Sc2InN3 (space group P-3m1), (10-10) surface, 8.4 Å film by DFT-r2SCAN (remark: doubtful: it includes the strain energy of another functional's geometry) → surface energy γ 3.1 J m⁻²
C1 Ge1 Si2(100) slab (space group Pmn21), d_slab = 6.8 Å by DFT-PBEsol → surface energy γ 1.2 J m⁻²
Hf1 N2 Zr1(11-20) slab (space group P-6m2), d_slab = 6.3 Å by PET-OMat-S (machine-learned potential) → surface energy γ 1.9 J m⁻²
ε-AuSn2(100) slab, d_slab = 3.5 Å by SevenNet-l3i5 (machine-learned potential) → surface energy γ 0.3 J m⁻²
W (tungsten), (111) surface plane, d_slab = 4.6 Å by CHGNet 0.3.0 (machine-learned potential) → surface energy γ 3.0 J m⁻² [experimental value: W (bcc, Im-3m): mean surface energy = 2.8 J/m²]
Nb1 Si4 W1(100) slab (space group C2/m), d_slab = 4.0 Å by DFT-PBE (remark: doubtful: it includes the strain energy of another functional's geometry) → surface energy γ 2.1 J m⁻²
delafossite PtCoO2(11-20) slab, d_slab = 5.6 Å by PET-MAD-S 1.6 (machine-learned potential) → surface energy γ 2.2 J m⁻²
Au3CuSn4 (space group C2/m), (100) surface, 10.8 Å film by PET-OMAD-S (machine-learned potential) → surface energy γ 1.0 J m⁻²
Ge1 Si1 W1(110) slab (space group I4mm), d_slab = 9.3 Å by PET-MAD-S 1.6 (machine-learned potential) → surface energy γ 1.8 J m⁻²
HfSnO4 (space group Cmmm), (010) surface, 13.7 Å film by DFT-PBEsol → surface energy γ 1.2 J m⁻²
Ni3Al4 (space group C2/m), (001) surface, 13.5 Å film by EAM (force field) → surface energy γ 1.6 J m⁻²
CsICl2 (cesium dichloroiodide) (space group R-3m), (10-10) surface plane, d_slab = 5.4 Å by DFT-r2SCAN → surface energy γ 0.1 J m⁻²
Ni1 Pt1 Si2(100) slab (space group Pmn21), d_slab = 3.5 Å by PET-OMAD-S (machine-learned potential) → surface energy γ 1.8 J m⁻²
TiAl (space group P-6m2), (11-20) surface, 7.2 Å film by DFT-r2SCAN (remark: doubtful: it includes the strain energy of another functional's geometry) → surface energy γ 1.6 J m⁻²
AlAs (aluminum arsenide), (110) surface plane, d_slab = 12.2 Å by DFT-PBEsol (remark: doubtful: it includes the strain energy of another functional's geometry) → surface energy γ 0.8 J m⁻²
D022 VNi3(100) slab, d_slab = 3.5 Å by DFT-PBEsol → surface energy γ 2.9 J m⁻²
NaZn2Ga2 (space group I4/mmm), (100) surface, 7.9 Å film by PET-MAD-S 1.6 (machine-learned potential) → surface energy γ 0.7 J m⁻²
B1 Cs1 Se3(001) slab (space group P21/c), d_slab = 8.9 Å by DFT-PBE (remark: doubtful: it includes the strain energy of another functional's geometry) → surface energy γ 0.1 J m⁻²
Fe6AlAsN2 (space group I-42m), (100) surface, 5.2 Å film by DFT-PBEsol (remark: doubtful: it includes the strain energy of another functional's geometry) → surface energy γ 2.1 J m⁻²
InGaAlAs3 (space group P3m1), (11-20) surface, 6.1 Å film by MACE-MPA-0+D3(BJ) (machine-learned potential) → surface energy γ 0.8 J m⁻²
LuNi2B2C (space group I4/mmm), (100) surface, 5.1 Å film by DFT-r2SCAN (remark: doubtful: it includes the strain energy of another functional's geometry) → surface energy γ 2.5 J m⁻²
Ti (space group Fm-3m), (001) surface, 4.1 Å film by DFT-r2SCAN (remark: doubtful: it includes the strain energy of another functional's geometry) → surface energy γ 1.6 J m⁻² [experimental value: Ti (phase not stated): mean surface energy = 1.7 J/m² (high temperature, printed temperature unit doubtful)]
Au (gold) (space group Im-3m), (111) surface plane, d_slab = 9.4 Å by DFT-PBE (remark: doubtful: it includes the strain energy of another functional's geometry) → surface energy γ 0.8 J m⁻² [experimental value: Au (Fm-3m): mean surface energy = 1.41 J/m² (near melting point)]
orthorhombic platinum silicide(010) slab, d_slab = 7.3 Å by DFT (LDA) (remark: doubtful: it includes the strain energy of another functional's geometry) → surface energy γ 1.9 J m⁻²
GaBP2 (space group P-4m2), (100) surface, 12.3 Å film by MACE-MPA-0 (machine-learned potential) → surface energy γ 0.7 J m⁻²
GaAs (gallium arsenide), (110) surface plane, d_slab = 4.0 Å by MS2 (remark: doubtful: it includes the strain energy of another functional's geometry) → surface energy γ 0.6 J m⁻² [experimental value: surface energy = 0.73 J/m² (single crystal, (110) face, indentation bend fracture)]
Nb1 P2 Ta1(11-20) slab (space group P-6m2), d_slab = 10.0 Å by DFT-r2SCAN (remark: doubtful: it includes the strain energy of another functional's geometry) → surface energy γ 2.6 J m⁻²
Pb1 Pd1 Sr4(100) slab (space group Pmn21), d_slab = 5.3 Å by DFT-r2SCAN (remark: doubtful: it includes the strain energy of another functional's geometry) → surface energy γ 0.4 J m⁻²
N1 Ti1 Zr1(100) slab (space group Cmmm), d_slab = 13.9 Å by PET-MAD-S 1.6 (machine-learned potential) → surface energy γ 2.2 J m⁻²
Cd1 Hg1 Te2(110) slab (space group Pmc21), d_slab = 11.9 Å by DFT-PBEsol → surface energy γ 0.2 J m⁻²
Cr1 Ge1 Nb1(10-10) slab (space group P-62m), d_slab = 5.8 Å by PET-OMAD-S (machine-learned potential) → surface energy γ 2.6 J m⁻²
HgSO4 (mercuric sulfate) (space group Pmn21), (100) surface plane, d_slab = 9.8 Å by DFT-r2SCAN → surface energy γ 0.4 J m⁻²